{"compound": "gallium nitride (GaN)", "system": "Sc_Ga-N_i associate, most favourable atomic arrangement for each defect charge", "method": "HSE06", "remark": "it may have changed its form; not checked against measurements", "E_form(ε_biax = -2%) − E_form(ε_biax = 0), (001) plane, q = -1, E_F = E_V [meV]": 576}
{"compound": "monoclinic ZrO2", "space_group": "P21/c", "system": "La on Zr's site next to interstitial F, in its lowest form at each charge", "method": "HSE06", "remark": "it may have changed its form; not checked against measurements", "E_form(ε_biax = -2%) − E_form(ε_biax = 0), (001) plane, q = -2, E_F = E_V [meV]": 594}